Calculated properties

## a-HfO2 slab with 6.7 surface OH per nm², tetrakis(ethylmethylamido)hafnium adsorbed on a full inhibitor layer of bis(dimethylamino)dimethylsilane (bound by SiMe2(NMe2)2 + H* → SiC4H12N* + C2H7N; 1.7 per nm²), 1.19 nm² cell
transition-state theory on rev-vdW-DF2//r²SCAN+rVV10 results
remark: not checked against measurements; one patch of a glass that a learned potential made; with estimated vibrations
log10(k_des/s⁻¹) for molecular desorption at 150 °C: 11.6

## amorphous Si3N4 with 4.3 NH2 and 4.3 NH per nm², tricarbonyl(trimethylenemethane)ruthenium adsorbed on a full inhibitor layer of benzoic acid (bound by PhCOOH + NH2* → C7H5O2* + NH3; 4.3 per nm²), 1.16 nm² cell
transition-state theory on ωB97M-V//r²SCAN+rVV10 results
remark: not checked against measurements; one patch of a glass that a learned potential made; the slab has a lower form; with estimated vibrations
log10(k_des/s⁻¹) for molecular desorption at 150 °C: 12.1

## bare Ru(0001), HfCl4 adsorbed on a full inhibitor layer of isopropanol (bound by iPrOH → C3H7O* + ½ H2; 3.8 per nm²), 1.57 nm² cell
transition-state theory on r²SCAN+rVV10 results
remark: not checked against measurements; it binds more strongly between the inhibitors; rates may be too high at low temperature; with estimated vibrations
log10(k_des/s⁻¹) for molecular desorption at 150 °C: 12.5

## bare Cu(111), H2O adsorbed on a full inhibitor layer of ethanethiol (bound by EtSH → C2H5S* + ½ H2; 6.1 per nm²), 1.48 nm² cell
transition-state theory on rev-vdW-DF2//r²SCAN+rVV10 results
remark: r2SCAN+rVV10 missed its lab check on layers' densities and losses
log10(k_des/s⁻¹) for molecular desorption at 450 °C: 13.2

## H/Si(100)-(2×1) at one H per dimer atom, methoxo(methyl)bis(methylcyclopentadienyl)hafnium adsorbed, 1.18 nm² cell
transition-state theory on r²SCAN+rVV10 results
remark: not checked against measurements
log10(k_des/s⁻¹) for molecular desorption at 150 °C: 11.8

## pristine Pt(111), tetrakis(dimethylamido)hafnium adsorbed on a full inhibitor layer of butanethiol (bound by BuSH → C4H9S* + ½ H2; 5.4 per nm²), 1.67 nm² cell
transition-state theory on optB88-vdW//r²SCAN+rVV10 results
remark: not checked against measurements; with estimated vibrations
log10(k_des/s⁻¹) for molecular desorption at 150 °C: 10.7
log10(k_des/s⁻¹) for molecular desorption at 250 °C: 12.3

## bare (100) face of TiN, bis(ethylcyclopentadienyl)ruthenium adsorbed on a full inhibitor layer of butanethiol (bound by BuSH → C4H9S* + ½ H2; 5.6 per nm²), 1.78 nm² cell
transition-state theory on optB88-vdW//r²SCAN+rVV10 results
remark: not checked against measurements; its electronic state is in doubt; the reference layer relaxed to a lower form; with estimated vibrations
log10(k_des/s⁻¹) for molecular desorption at 150 °C: 12.2

## wurtzite CoO(0001) with 5.7 bridging OH per nm² (a model of native cobalt oxide), tetrakis(dimethylamido)hafnium adsorbed on a full inhibitor layer of butanethiol (bound by BuSH + OH* → C4H9S* + H2O; 5.7 per nm²), less one molecule per cell,, 1.40 nm² cell
transition-state theory on optB88-vdW//r²SCAN+rVV10 results
remark: not checked against measurements; this method nearly closes the oxide's gap; with estimated vibrations
log10(k_des/s⁻¹) for molecular desorption at 150 °C: 11.3
log10(k_des/s⁻¹) for molecular desorption at 250 °C: 12.8

## amorphous MoO3 slab with a surface OH density of 4.1 per nm², modeling the native oxide on molybdenum, MoO2Cl2 adsorbed on a full inhibitor layer of butylphosphonic acid (bound by BuPO3H2 + OH* → PC4H10O3* + H2O; 3.4 per nm²), 1.46 nm² cell
transition-state theory on HSE06-D3(BJ)//r²SCAN+rVV10 results
remark: not checked against measurements; one patch of a glass that a learned potential made; with estimated vibrations
log10(k_des/s⁻¹) for molecular desorption at 250 °C: 11.5
log10(k_des/s⁻¹) for molecular desorption at 400 °C: 13.0

## amorphous SiO2 with 4.1 OH per nm², tricarbonyl(trimethylenemethane)ruthenium adsorbed on a full inhibitor layer of butyl(dimethylamino)dimethylsilane (bound by SiMe2(nBu)(NMe2) + H* → SiC6H15* + C2H7N; 2.1 per nm²), 1.45 nm² cell
transition-state theory on optB88-vdW//r²SCAN+rVV10 results
remark: not checked against measurements; one patch of a glass that a learned potential made; the slab has a lower form; with estimated vibrations
log10(k_des/s⁻¹) for molecular desorption at 150 °C: 11.9
log10(k_des/s⁻¹) for molecular desorption at 250 °C: 13.0

## pristine C54-TiSi2(001), tricarbonyl(trimethylenemethane)ruthenium adsorbed on a full inhibitor layer of aniline (bound by aniline → C6H6N* + H*; 4.5 per nm²), less one molecule per cell,, 1.57 nm² cell
transition-state theory on rev-vdW-DF2//r²SCAN+rVV10 results
remark: not checked against measurements; the slab has a lower form; with estimated vibrations
log10(k_des/s⁻¹) for molecular desorption at 150 °C: 12.1

## a-TiO2 slab with 4.1 surface OH per nm², tetrakis(dimethylamido)hafnium adsorbed on a full inhibitor layer of acetic acid (bound by AcOH + OH* → C2H3O2* + H2O; 4.1 per nm²), less one molecule per cell,, 1.46 nm² cell
transition-state theory on optB88-vdW//r²SCAN+rVV10 results
remark: not checked against measurements; one patch of a glass that a learned potential made; with estimated vibrations
log10(k_des/s⁻¹) for molecular desorption at 150 °C: 9.4
log10(k_des/s⁻¹) for molecular desorption at 250 °C: 12.0